Computed values

| crystal | symmetry | functional | formation energy per atom [eV/atom] |
|---|---|---|---|
| Au2 Si1 Te3 | Imm2 | r2SCAN+rVV10 | 0.0 |